Calculations on GaRh$_3$Y$_4$ (space group Pmm2, no. 25) with r²SCAN yield a CIELAB lightness of 79, an a* value of 0.00, a CIELAB b* (+ yellow, − blue) of 4 and a chroma C* of 4.
Calculations on BiSb$_2$Y$_3$ (space group Immm, no. 71) with r²SCAN+rVV10 yield a CIELAB lightness of 69, an a* value of 0.00, a CIELAB b* (+ yellow, − blue) of 1 and a chroma C* of 1.
Calculations on BaAg2Sn (space group R-3m) with r²SCAN yield a CIELAB lightness of 78, an a* value of 7, a CIELAB b* (+ yellow, − blue) of 10 and a chroma C* of 13.
Calculations on Ag$_8$AuF$_6$ (space group P-3, no. 147) with r²SCAN yield a CIELAB lightness of 52, an a* value of -4, a CIELAB b* (+ yellow, − blue) of 5 and a chroma C* of 6.
With r²SCAN, we obtain for MgPt2Zn2 (space group P4/mbm) a CIELAB lightness of 79, an a* value of 1, a CIELAB b* (+ yellow, − blue) of 2 and a chroma C* of 2.
With r²SCAN, we obtain for Y2RuZn2 (space group C2/m) a CIELAB lightness of 79, an a* value of 2, a CIELAB b* (+ yellow, − blue) of 1 and a chroma C* of 2.
With r²SCAN, we obtain for Pd3ZnB (space group Cmmm) a CIELAB lightness of 79, an a* value of -2, a CIELAB b* (+ yellow, − blue) of 4 and a chroma C* of 4.
With r²SCAN+rVV10, we obtain for CaInOSr$_2$ (space group P4/mmm, no. 123) a CIELAB lightness of 65, an a* value of -2, a CIELAB b* (+ yellow, − blue) of -3 and a chroma C* of 3.
Calculations on Li$_4$O$_5$Ta (space group I4/m, no. 87) with r²SCAN yield a CIELAB lightness of 26, an a* value of 14, a CIELAB b* (+ yellow, − blue) of -6 and a chroma C* of 16.
With r²SCAN, we obtain for Ga$_6$PdY (space group P4/mmm, no. 123) a CIELAB lightness of 82, an a* value of 0.00, a CIELAB b* (+ yellow, − blue) of -1 and a chroma C* of 1.
With r²SCAN, we obtain for Cu$_5$Pt$_6$Sn (space group Cmmm, no. 65) a CIELAB lightness of 79, an a* value of 3, a CIELAB b* (+ yellow, − blue) of 1 and a chroma C* of 3.
Calculations on AuCa$_4$In$_3$ (space group P4/mmm, no. 123) with r²SCAN yield a CIELAB lightness of 80, an a* value of 5, a CIELAB b* (+ yellow, − blue) of 5 and a chroma C* of 7.
With r²SCAN, we obtain for gamma-brass Ag$_5$Zn$_8$ a CIELAB lightness of 88, an a* value of -1, a CIELAB b* (+ yellow, − blue) of -1 and a chroma C* of 2.
With r²SCAN, we obtain for Ca$_4$PSi (space group P4/mmm, no. 123) a CIELAB lightness of 61, an a* value of -1, a CIELAB b* (+ yellow, − blue) of -2 and a chroma C* of 3.
With r²SCAN, we obtain for Ge$_4$Si$_2$Sr$_3$ (space group C2/m, no. 12) a CIELAB lightness of 69, an a* value of 2, a CIELAB b* (+ yellow, − blue) of -7 and a chroma C* of 7.
With r²SCAN, we obtain for La8Au2Zn (space group C2/m) a CIELAB lightness of 86, an a* value of 0.00, a CIELAB b* (+ yellow, − blue) of 2 and a chroma C* of 2.
With r²SCAN, we obtain for VRh8Ga2 (space group C2/m) a CIELAB lightness of 88, an a* value of 0.00, a CIELAB b* (+ yellow, − blue) of 1 and a chroma C* of 1.
Calculations on CoFeRh$_2$ (space group I-4m2, no. 119) with r²SCAN yield a CIELAB lightness of 85, an a* value of -1, a CIELAB b* (+ yellow, − blue) of 0.00 and a chroma C* of 1.
Calculations on Ba$_3$Bi$_2$Sb$_4$ (space group C2/m, no. 12) with r²SCAN+rVV10 yield a CIELAB lightness of 72, an a* value of 2, a CIELAB b* (+ yellow, − blue) of -3 and a chroma C* of 3.
Calculations on CuGe$_2$Sc$_2$ (space group P4/mbm, no. 127) with r²SCAN yield a CIELAB lightness of 74, an a* value of -2, a CIELAB b* (+ yellow, − blue) of 2 and a chroma C* of 3.
With r²SCAN, we obtain for CSe$_2$Y$_3$ (space group Immm, no. 71) a CIELAB lightness of 60, an a* value of -3, a CIELAB b* (+ yellow, − blue) of -1 and a chroma C* of 3.
With r²SCAN, we obtain for GaMn$_2$Ta (space group P4/mmm, no. 123) a CIELAB lightness of 76, an a* value of 0.00, a CIELAB b* (+ yellow, − blue) of -2 and a chroma C* of 2.
With r²SCAN+rVV10, we obtain for Bi$_3$GaIn$_4$ (space group C2/m, no. 12) a CIELAB lightness of 93, an a* value of 0.00, a CIELAB b* (+ yellow, − blue) of 0.00 and a chroma C* of 0.00.
Calculations on Te$_3$Ti (space group Cmcm, no. 63) with r²SCAN+rVV10 yield a CIELAB lightness of 74, an a* value of -1, a CIELAB b* (+ yellow, − blue) of -7 and a chroma C* of 7.
Calculations on Ga$_2$Sc$_2$Zn$_3$ (space group C2/m, no. 12) with r²SCAN yield a CIELAB lightness of 77, an a* value of -2, a CIELAB b* (+ yellow, − blue) of 3 and a chroma C* of 3.
With r²SCAN, we obtain for DyNiB4 (space group I4/mmm) a CIELAB lightness of 74, an a* value of 0.00, a CIELAB b* (+ yellow, − blue) of 6 and a chroma C* of 6.
Calculations on Pt$_3$Zr$_5$ (space group P6$_3$/mcm, no. 193) with r²SCAN yield a CIELAB lightness of 78, an a* value of -4, a CIELAB b* (+ yellow, − blue) of 6 and a chroma C* of 7.
With r²SCAN, we obtain for Ga$_2$SnTa$_5$ (space group I4/mcm, no. 140) a CIELAB lightness of 74, an a* value of 1, a CIELAB b* (+ yellow, − blue) of 1 and a chroma C* of 2.
With r²SCAN, we obtain for AlIr$_3$Si$_4$Y$_2$ (space group P-4m2, no. 115) a CIELAB lightness of 74, an a* value of 8, a CIELAB b* (+ yellow, − blue) of 7 and a chroma C* of 10.
Calculations on AuGeSr$_2$ (space group P2$_1$/m, no. 11) with r²SCAN yield a CIELAB lightness of 75, an a* value of 3, a CIELAB b* (+ yellow, − blue) of 10 and a chroma C* of 10.
With r²SCAN, we obtain for CaMgPd (space group Pnma) a CIELAB lightness of 87, an a* value of -1, a CIELAB b* (+ yellow, − blue) of 11 and a chroma C* of 11.
With r²SCAN, we obtain for MgPt$_4$Sc$_2$Y (space group R-3m, no. 166) a CIELAB lightness of 80, an a* value of 0.00, a CIELAB b* (+ yellow, − blue) of 13 and a chroma C* of 13.